ωB97M-V/SMD//B3LYP-D4 gives the oxidation of the Si–Ge bond in the SiGe cluster model SiH<sub>2</sub>(GeH<sub>3</sub>)-GeH<sub>3</sub> by HO<sub>2</sub>⁻ in water (stepwise oxidation mechanism, +1 explicit H2O, 1 M etchant) (remark: this method missed its lab check; the change with temperature is unreliable; with so few waters the barrier may be far off; ωB97M-V's barriers for Ge and SiGe are far above those from measured etch rates) a Gibbs energy barrier at 80 °C (largest rise from the reactants or any minimum reached first) of 47.0 kJ/mol and a log10 of the Eyring rate per bond in s⁻¹ (80 °C, 1 mol/L of etchant) of 5.9.
RPBE//rev-vdW-DF2 predicts that the reaction Si2H6* → 2 SiH3* on Co/Si-terminated CoSi(100) precovered with 3.2 Me-amd per nm² (1.56 nm² cell, Me-amd: N,N'-dimethylacetamidinate) (remark: the layer has a lower arrangement that the search missed; the saddle has no imaginary mode on a rigid slab; the clean surface's cell may differ in width) has an energy of the transition state less that on the clean surface, both relative to the gas of 2.14 eV.
r2SCAN+rVV10 gives clean InP(110) with adsorbed N<sub>2</sub> (associative (non-dissociative) adsorption at 0.68 nm⁻²) (remark: this method missed its lab check) an adsorption energy (negative if bound) of -0.21 eV.
BEEF-vdW on rescaled rev-vdW-DF2 geometries gives nickel replacing one titanium atom 4.6 Å below the C54 TiSi<sub>2</sub>(131) surface terminated by silicon and titanium (axis convention a < b < c) (remark: the same calculation in rev-vdW-DF2 missed its lab check on pure metals) a substitution energy (Ni taken from ferromagnetic solid Ni, Ti returned to solid Ti) of 1.69 eV.